| crystal | symmetry | system | theory | N(E) within ~0.2 eV of EF [states/eV per atom] | strain energy [meV atom⁻¹] | mean biaxial stress (tension positive) [GPa] |
|---|---|---|---|---|---|---|
| TaNbWMo | I4/mmm | -1.5% biaxial strain in the (001) plane | HSE06 | 0.551 | 10.01 | -6.976 |